We ran r²SCAN on a Zn atom (bonded to 5 O; to 4 O without the defect; 3.97 Å from the defect) at interstitial H (charge -1; as a hydroxyl; nearest metals Zn at 2.2 Å, Zn at 2.4 Å, Ga at 2.5 Å, Ga at 3.0 Å and Ga at 3.0 Å) in amorphous Ga-Zn oxide (Ga:Zn = 1:1) (remark: not checked against measurements; a learned potential made the glass; metals trap two of the electrons; includes a lasting rearrangement of the glass; without the cell's charged background, about 0.2 eV higher per unit of positive charge; with the core hole its sign may differ) and found that its initial-state Zn 1s core-level binding energy shift relative to the Zn average in the defect-free film is -0.12 eV and its initial-state ΔBE(Zn 1s) vs. the same atom without the defect is -0.19 eV.